With LDA on rescaled PBEsol geometries, we obtain for the (210) facet of cubic ruthenium aluminide (RuAl) (Pm-3m) (unreconstructed stepped surface with (110) terraces, edge termination favoured by PBEsol at midpoint chemical potentials, minimum coordination number 8 (on Al), Al-enriched by 0.5 atoms per period vs. bulk and terraces) (remark: not checked against measurements) a work function of 4.5 eV.